As dangling bond (backed by two Ga and one As) with added OH near the interface of Al2O3 on As-terminated GaAs(001), 1.2 Å into the GaAs from interface 2, the lower As-terminated (001) face of GaAs against Al2O3
functional: TASK
remark: one site in one model; one charge is only metastable; a lower structure may be missing; the passivant also bonds to other atoms; the passivant doesn't stay bonded at the defect; the defect moves or rebonds away from this site; a nearby site is lower; a lower state of another sort isn't counted; its depth differs with its charge; the same calculation in HSE06 missed its lab check
transition level above valence band of GaAs (-1/-2): -1.54 eV

O-vacancy defect close to the HfO2-on-GaAs(001) interface (GaAs termination: Ga), 0.4 Å into the amorphous HfO2 from interface 2, the lower cation-terminated (001) face of GaAs against HfO2, at a site bonded to 2 Ga + 1 Hf
functional: TASK
remark: one site in one model; one charge is only metastable; the same calculation in HSE06 missed its lab check
transition level above valence band of GaAs (+1/0): -0.42 eV
transition level above valence band of GaAs (0/-1): 1.84 eV
transition level above valence band of GaAs (0/-2): 1.78 eV
transition level above valence band of GaAs (-1/-2): 1.73 eV

V_As near the Al0.25Ga0.75As/GaAs(001) interface, with the Al0.25Ga0.75As pseudomorphic, 2.1 Å into the Al0.25Ga0.75As from interface 1, at a site bonded to 1 Al + 3 Ga
functional: HISS
remark: one site in one model; the same calculation in HSE06 missed its lab check
transition level above valence band of GaAs (+3/+1): 0.10 eV

phosphorus vacancy in the vicinity of the interface between a pseudomorphic In0.5Ga0.5P layer and GaAs(001), 0.7 Å into the In0.5Ga0.5P from interface 1, at a site bonded to 3 Ga + 1 In
functional: HISS
remark: one site in one model; the same calculation in HSE06 missed its lab check
transition level above valence band of GaAs (+1/0): 0.90 eV